DFT results

Compound, Symmetry, Method, Result
Pb₂SbCl(101̄4), No. 166, r²SCAN, surface energy γ 0.25 J/m²
BiSb₃Te₆, No. 166, r²SCAN+D4, density ρ 6.60 g/cm^3; signed distance to the hull of all other phases (positive above) -4 meV/atom
Er₄S₃, No. 166, r²SCAN, ΔEf -1.91 eV/atom
MoZrO₅, No. 15, r²SCAN, bulk modulus B 37 GPa
Hf2TaC2, C2/c, r²SCAN, G-modulus 138 GPa; modulus of elasticity in tension 339 GPa
ordered Hg₀.₂₅Zn₀.₇₅Te(010), No. 31, r²SCAN+rVV10, surface energy γ 0.33 J/m²
MoZnTeO₆(001), No. 18, RPBE, H adsorption energy (RPBE) 0.60 eV
ordered Mg₀.₅Hg₀.₂₅Zn₀.₂₅Se, No. 121, HSE06, calculated minimum vertical gap between the valence and conduction bands 2.09 eV